DFT results

When the reaction MoH(EtCp)* → Mo(EtCp)* + H* on Mo(110) is calculated with rev-vdW-DF2, the length of the breaking Mo-H bond in the transition state is 2.68 angstrom, the magnitude of the TS imaginary frequency with the slab atoms held fixed is 394 cm-1, the net Bader charge on the adsorbate in the activated complex is -0.35 e and the zero-point energy contribution to the forward activation barrier is 0.11 eV.

When the reaction O-H* + Ru(EtCp)(dmpd) → O-Ru(dmpd)* + EtCpH (Ru(EtCp)(dmpd) = (2,4-dimethylpentadienyl)(ethylcyclopentadienyl)ruthenium) on a-TiO2 with an OH site density of 4.1 sites/nm² (1.46 nm² supercell, gas pressure 10 Pa) is calculated with transition-state theory on optB88-vdW//r²SCAN+rVV10 (remark: r2SCAN+rVV10 missed its lab check on sticking probabilities; one patch of a glass that a learned potential made; the product can fall back, so it assumes a further step that takes 1 s; with estimated vibrations), the lg(r_net / s⁻¹) per site, competing pathways excluded, T = 150 °C is -9.8, the lg(r_net / s⁻¹) per site, competing pathways excluded, T = 250 °C is -8.0, the lg(r_net / s⁻¹) per site, competing pathways excluded, T = 350 °C is -6.1 and the lg(r_net / s⁻¹) per site, competing pathways excluded, T = 450 °C is -5.3.